DFT (r2SCAN) predicts that neutral antisite lanthanum on the calcium sublattice (site 1 of 2) in Ca3LaSn12 intermetallic (P4/mmm) (supercell size: 32 atoms) has an average nearest-neighbor outward relaxation at the defect site of 0.036 Å and a largest atomic shift in the host crystal of 0.055 Å.
DFT (PBEsol) gives a (001) slab of Ti5NbZn6 intermetallic (Immm) (5.9 Å thin film) an E_surf of 1.89 J/m².
DFT (PBEsol) predicts that the (010) surface of Nb5TiC6 (C2/m) (9.4 Å film) has an electronic density of states near the Fermi level (within about 0.2 eV) of 0.417 states/eV per atom.
rev-vdW-DF2 gives Pb substituting for In in MgPd3In3 (R-3m) (1 in 12) (remark: doubtful: it includes the strain energy of another functional's geometry) an energy of substitution of 0.94 eV.
DFT (r2SCAN) predicts that a neutral Ba-on-Ca antisite in BaCa (R-3m) (32-atom cell) has an average nearest-neighbor outward relaxation at the defect site of 0.089 Å and a largest atomic shift in the host crystal of 0.101 Å.
hybrid DFT (HSE06) predicts that gold-site copper in LaYAuZn intermetallic (F-43m) (1 out of 8) has an energy of substitution of 1.25 eV.
r2SCAN+rVV10+SOC gives selenium-site arsenic (3-fold site) in indium zirconium selenide (In2ZrSe3) (P2_1/m) (1 out of 12) an energy of substitution of 1.24 eV.
DFT (PBEsol) gives TaNi3Al2 intermetallic (P4/mmm) a mean atomic volume of 12.4 Å³ per atom.
TPSS gives HRhS2 (Pmn2_1) (remark: doubtful: it includes the strain energy of another functional's geometry) a formation energy from the elements of -0.27 eV/atom.
GLLB-SC predicts that Sr2Pb4TeSe5 (C2) (remark: doubtful) has an effective mass of electrons of 0.25 m_0.
DFT (r2SCAN) predicts that lanthanum chromium arsenide (LaCrAs2) (R-3m) has a computed bandgap of 0.00 eV.
hybrid DFT (HSE06) gives a (11-20) slab of Ir2CoAl intermetallic (P3m1) (8.1 Å thin film) (remark: doubtful) a work function of 4.46 eV.